Computed values

PBE0-D3(BJ) on r²SCAN+rVV10 geometries gives the reaction Si-O + HF → Si-F + H-O of one molecule with one Si-O bond in SiO2 in a low-density amorphous state (for cleavage of one 1.61 Å bond selected for a low transition-state energy, where the attacked Si has 4 O neighbors and the departing O has 2 Si neighbors, with an Si–O–Si angle of 125°) (remark: not checked against measurements; the glass is a bond-switching model) an E(pre-reaction complex) − E(empty glass) − E(free molecule) of -0.22 eV.
r²SCAN+rVV10 predicts that Mo(110) under 3% of biaxial compression has a surface d-band centre of Mo, referenced to the Fermi energy of -0.26 eV.
PBEsol on r²SCAN geometries predicts that Al on C's site in MoC (space group P-6m2) (remark: not checked against measurements) has a dissolution energy of Al with bulk Al and diamond as reference states of 5.44 eV.
HSE06 gives monoclinic (P21/c) Hf0.5Zr0.5O2 with Fe on 18.8% of the cation sites and compensating vacancies on 4.69% of the O sites (stress-free, one quasi-random Hf13Zr13Fe6O61 cell) (remark: not checked against measurements; an electronic state is unsure) a computed VBM–CBM gap (counting any defect levels) of 3.38 eV.
ωB97M-V//ωB97X-D3(BJ) gives dissociative electron attachment to gas-phase MgHCl yielding H⁻ and MgCl (remark: not checked against measurements) an Eth (thermochemical, 0 K) of 2.28 eV.
rev-vdW-DF2 predicts that H* + Ta(CH3O)5* → CH3OH* + Ta(CH3O)4* on Si-terminated TaSi2(10-12) (remark: this method puts whole depositions too far uphill) has an energy change of the surface reaction, each species adsorbed on its own of 0.37 eV.
RPBE//r²SCAN+rVV10 gives the etch step (*Si)2(*SiF)SiF + HF(g) → (*Si)(*SiF)SiF2 + *SiH (HF breaking the Si-Si back bond; biaxially strained by +2%) on F-terminated Si(100)-(2×1) (one F per dimer atom) (simulation cell of 1.23 nm²) (remark: not checked against measurements) a pre-reaction adsorption energy (negative = favorable) of -0.04 eV and a product energy relative to the separated reactants of -0.33 eV.
r²SCAN+rVV10 gives SiH3(NEt2) adsorbed on a free monolayer of MoS2 (non-dissociative adsorption, θ = 0.72 nm⁻²) a slab deformation energy of 0.00 eV, a distortion energy of the adsorbate, E_dist,ads of 0.03 eV, an interaction energy of the deformed adsorbate and surface of -0.54 eV and a nonlocal correlation contribution to the adsorption energy (dispersion) of -0.39 eV.